Simulation summary

Calculations on one F atom replacing one O atom in a-InGaZnO4 at a reduced density of 5.53 g/cm³ (charge -1, as a fluoride ion, with two electrons trapped near it, with F bonded to Ga at 1.84 Å, In at 2.45 Å) with DFT (r2SCAN) (remark: a learned potential made the glass; in a larger cell the conduction band may take its electrons) yield a wavenumber of the highest harmonic normal mode of the defect in a frozen host of 476 cm⁻¹ and an AIM charge q(F) of that atom of -0.79 e.